Calculated properties

Crystal, Symmetry, Case, Method, Remark, Result
tetragonal ruthenium monoboride, "I4_1md, No. 109", -, r2SCAN meta-GGA, -, ΔE_f -0.28 eV/atom
triclinic Fe6LaCaBa4O16, "P1, No. 1", native O interstitial (O(i)), r²SCAN+U, -, binding energy of an extra oxygen atom to the host lattice 0.20 eV; effective volume of one added oxygen atom 4.4 Å^3; difference in total cell magnetic moment (with minus without one interstitial O atom) -0.01 μB; magnitude of the relaxation volume of a single O interstitial 4.4 Å^3
trigonal Ir4Pt2BaTlCsB7N7Te12, "P3, No. 143", -, HSE06 hybrid DFT, -, computed minimum vertical gap between the valence and conduction bands 0.41 eV
triclinic V8Ni11O32, "P-1, No. 2", -, r²SCAN+U, -, K_0 130 GPa
orthorhombic Hf6N(302) surface, "Pmma, No. 51", -, r2SCAN meta-GGA, -, surface energy 2.10 J m⁻²
trigonal Hf2MgN3, "P-3m1, No. 164", -, r2SCAN meta-GGA, -, elastic shear modulus 158 GPa; tensile modulus 382 GPa
scheelite-type YAsO4, I41/a, -, r2SCAN meta-GGA, -, ΔE_f -2.60 eV/atom
Zr4Mn3Fe3Co2, R-3m, -, r2SCAN meta-GGA, -, ρ_calc 7.40 g/cm³; decomposition energy ΔE_d (compound minus competing phases) 24 meV atom⁻¹; cohesive energy E_c 4.86 eV/atom; density of states at the Fermi energy 0.65 per eV per atom
rhombohedral GaAuO2, "R-3m, No. 166", -, HSE06 hybrid DFT, -, V/N 12.0 Å³ per atom
hexagonal Mo3N2, "P6_3/mmc, No. 194", -, r2SCAN meta-GGA, -, K_0 346 GPa
triclinic Ni7YAg23KF48, "P-1, No. 2", -, r²SCAN+U, -, ρ_calc 5.93 g/cm³; decomposition energy ΔE_d (compound minus competing phases) 31 meV atom⁻¹
LaRuGe, P4/nmm, -, r2SCAN meta-GGA, -, K_0 73 GPa
trigonal In5Pr12As9(2-1-13) surface, "P31m, No. 157", -, RPBE, -, H adsorption energy (RPBE) -0.29 eV
monoclinic V8S7, "Pm, No. 6", -, HSE06 hybrid DFT, -, computed energy gap 1.87 eV
orthorhombic MgLi2SiS4, "Pmn2_1, No. 31", -, G0W0@r²SCAN, -, "computed minimum direct band gap (G0W0+SOC) 5.56 eV; computed E_g,dir − E_g (G0W0+SOC) 0.00 eV"
Au2SiS3, C222, (010) surface, r²SCAN+rVV10, may be polar, surface energy 0.50 J m⁻²